RPBE//r²SCAN+rVV10 gives 3-hexyne adsorbed on clean TiN(100) (1.16 nm² periodic slab model) (remark: not checked against measurements) a molecular adsorption energy (negative if bound) of 0.33 eV.
r²SCAN+rVV10 gives HfI4 adsorbed on a full inhibitor layer of 3-hexyne (bound by hexyne → C6H9* + ½ H2; 3.2 per nm²), less one molecule per cell, on bare Ru(0001) (1.57 nm² cell) (remark: not checked against measurements; it binds more strongly between the inhibitors) a molecular adsorption energy (negative if bound) of -0.56 eV.
rev-vdW-DF2//r²SCAN+rVV10 gives bis(ethylcyclopentadienyl)ruthenium adsorbed on a full inhibitor layer of ethanol (bound by EtOH → C2H5O* + ½ H2; 5.9 per nm²) on bare Mo(110) (1.54 nm² cell) (remark: not checked against measurements) a molecular adsorption energy (negative if bound) of -0.59 eV.
HSE06-D3(BJ)//r²SCAN+rVV10 predicts that H2 adsorbed on amorphous SiO₂ with an OH density of 4.1 per nm², holding the product of O-H* + MoOCl₄ → O-MoOCl₃* + HCl (1.45 nm² periodic slab model) (remark: not checked against measurements; one patch of a glass that a learned potential made; the slab has a lower form) has a molecular adsorption energy (negative if bound) of -0.04 eV.
optB88-vdW//r²SCAN+rVV10 predicts that aniline adsorbed on β-Si₃N₄(0001) (surface groups per nm²: 6.0 Si-H, 6.0 NH) (1.50 nm² periodic slab model) (remark: not checked against measurements) has a molecular adsorption energy (negative if bound) of -0.75 eV.
optB88-vdW//r²SCAN+rVV10 gives tetrakis(dimethylamido)hafnium adsorbed on a full inhibitor layer of 1,3-diisopropylimidazol-2-ylidene (bound by IiPr → C9H15N2* + ½ H2; 1.3 per nm²) on pristine W(110) (1.48 nm² periodic slab model) (remark: not checked against measurements; the reference layer relaxed to a lower form) a molecular adsorption energy (negative if bound) of -1.25 eV.
ωB97M-V//r²SCAN+rVV10 predicts that bis(cyclopentadienyl)dimethylhafnium adsorbed on amorphous HfO2 with 6.7 OH per nm² (1.19 nm² cell) (remark: not checked against measurements; one patch of a glass that a learned potential made) has a molecular adsorption energy (negative if bound) of -1.31 eV.
rev-vdW-DF2//r²SCAN+rVV10 gives HfCl4 adsorbed on a full inhibitor layer of acetylacetone (enol) (bound by Hacac + OH* → C5H7O2* + H2O; 2.8 per nm²) on Cu₂O(100) with 5.6 bridging OH per 100 Å² (model for the native oxide on copper) (1.43 nm² periodic slab model) (remark: not checked against measurements) a molecular adsorption energy (negative if bound) of -0.29 eV.